First-principles data

1. C10H16N2O3Te4 [C2/c]: PBEsol+D3(BJ) hole effective mass (harmonic mean over directions) 6.423 m_0
2. C22H32Te4 [P-1]: PBEsol+D3(BJ) hole effective mass (harmonic mean over directions) 1.141 m_0
3. Ba2La2Cu2Se3S3 [Pm], +3% biaxial strain in the (001) plane: r2SCAN meta-GGA (remark: doubtful) hole effective mass (harmonic mean over directions) 2.423 m_0
4. SnSi3O6 [R3]: DFT-LDA hole effective mass (harmonic mean over directions) 0.481 m_0
5. magnesium nitride (Mg3N2) [#164], -1.5% biaxial strain in the (11-20) plane: TM hole effective mass (harmonic mean over directions) 0.414 m_0, elastic strain energy 3.486 meV atom⁻¹, mean in-plane stress (negative in compression) -3.177 GPa
6. KZnN3O6 [#146]: DFT (PBEsol) (remark: doubtful) hole effective mass (harmonic mean over directions) 1.542 m_0
7. ordered Zr2FePtSb0.5As1.5 [#5], -4.5% biaxial strain in the (100) plane: DFT (PBEsol) hole effective mass (harmonic mean over directions) 1.562 m_0, elastic strain energy 65.32 meV atom⁻¹, mean in-plane stress (negative in compression) -13.22 GPa
8. Sr2Sc2O5 [#123], -2% uniaxial strain along [100]: r2SCAN meta-GGA (remark: doubtful) hole effective mass (harmonic mean over directions) 1.178 m_0